amorphous 2:1:2 indium-gallium-zinc oxide, Ga atom (bonded to 4 O; to 5 O without the defect; 2.97 Å from the defect) at interstitial H (charge -1; as H on metal; nearest metals Zn at 1.8 Å, In at 1.8 Å, Zn at 3.0 Å, Ga at 3.0 Å and In at 3.0 Å); LAK on r²SCAN geometries (remark: such values missed their lab check; a learned potential made the glass; usually not the lowest form at this charge; includes a lasting rearrangement of the glass); quadrupole coupling C_Q of ⁷¹Ga -15.5 MHz
added fluorine atom in amorphous Ti₄₂Si₈N₅₀, in one cell, at the most stable site, with nearby atoms Ti 2.10, Ti 2.17, Ti 2.17, Ti 2.46 Å away, without zero-point energy; RPBE on rescaled r²SCAN geometries (remark: not checked against measurements; a most stable site has a host atom moved to another place, and a lower one may have been missed; a learned potential made the glass); solution energy at the most stable site (per atom, from F2 gas) -3.56 eV
chlorine substituting for cobalt at the B20 CoSi(001)–O-terminated α-quartz SiO₂(0001) coincidence interface, substituting on the most open Co site, one solute atom per 1.54 nm², matched at 8:7 surface cells, rotated by 0°, SiO2 strained by 2.9% and 1.8%; r²SCAN (remark: not checked against measurements; an idealized interface, with no sites tried inside the SiO2; the partner has distorted; the host has moments that may be an artifact; the interface was relaxed in a higher electronic state; the solute relaxes over 1 Å off that site); segregation energy from a substitutional site in bulk CoSi (negative if bound) -7.27 eV
amorphous 1:3:6 indium-gallium-zinc oxide, Zn atom (neighbours O at 1.97, 1.99, 2.00 and 2.03 Å; nearest metal Zn at 2.82 Å; 2.4 Å from the defect) at an O vacancy (charge +1; the missing O was bonded to 2 Ga and 1 Zn; nearest metals Ga at 1.1 Å, Ga at 2.1 Å, Zn at 2.4 Å, Zn at 3.1 Å and Zn at 3.6 Å); HSE06 on r²SCAN geometries (remark: a learned potential made the glass; this form is never the stable one in HSE06); net s spin on the atom (in its PAW sphere) -0.001 electrons; net p spin on the atom (in its PAW sphere) -0.001 electrons; net d spin on the atom (in its PAW sphere) 0.001 electrons
reaction RuCl* + H* → Ru* + HCl* on Ru/Si-terminated CsCl-type RuSi(110); optB88-vdW//rev-vdW-DF2 (remark: this method puts whole depositions too far uphill); reaction energy (each species adsorbed separately) 1.55 eV
the gas-phase reaction Fe(dmp)2 → Fe(dmp) + dmp, dmp: 3-dimethylaminopropyl; ωB97M(2)//PBE0-D3(BJ) (remark: not checked against measurements; a ground state's spin is unsure); bond dissociation enthalpy at 298 K 327.9 kJ/mol
amorphous Y2Si2O7; r²SCAN+rVV10 (remark: a learned potential made the glass); density 4.04 g/cm³
gaseous VOF3, name: trifluorooxovanadium; PBE0-D3(BJ)//ωB97X-D3(BJ) (remark: not checked against measurements); vertical ionization energy 13.77 eV; adiabatic ionization energy 12.87 eV; vertical electron affinity 1.90 eV; adiabatic electron affinity 2.74 eV; anion vertical detachment energy 3.54 eV